## MnGaGe (No. 129), under biaxial strain of -2.4% in the (100) plane
HISS results
remark: doubtful
strain energy E_s: 10.77 meV atom⁻¹
average of the two in-plane principal stresses (tension taken as positive): -3.488 GPa

## BaSr2Cu (No. 99)
r²SCAN results
remark: doubtful
average v_F: 2.813 10⁵ m/s